DFT results

| formula | symmetry | method | result |
|---|---|---|---|
| CrTe3 | P21/c | r2SCAN+rVV10 | valence-band density-of-states effective mass 1.5 m₀; VB effective density of states at room temperature 4.5e+19 cm^-3; separation of the two highest valence bands in the VBM spin channel 0.00 eV |
| AlTaS4 | P2/m | r2SCAN+rVV10 | valence-band density-of-states effective mass 0.86 m₀; VB effective density of states at room temperature 2e+19 cm^-3; valence-band separation E_v1 − E_v2 0.10 eV |